Simulation summary

BaYIn2 (space group P4/mmm), neutral Ba vacancy, 32-atom cell, from the pure elements / GGA-PBEsol / ΔEf: 1.86 eV
cubic MgPd2Ga (space group Fm-3m), substitutional aluminum on the magnesium site, 1-in-8 replacement / r²SCAN / substitution energy E_sub: -0.17 eV
tetragonal Rh4CuZnGa2 (space group P4/mmm), substitutional platinum on the copper site, 1-in-4 replacement / r²SCAN / lattice constant a: 4.231 Å / c: 5.978 Å / ⟨dNN⟩ (dopant site, 8-fold coordination): 2.613 Å / relative change in volume per atom: 1.314 %
trigonal RhNi3Se8 (space group P-3m1), neutral native nickel interstitial, 36-atom supercell, elemental reference states / DFT-LDA (remark: doubtful: it includes the strain energy of another functional's geometry) / ΔEf: -0.02 eV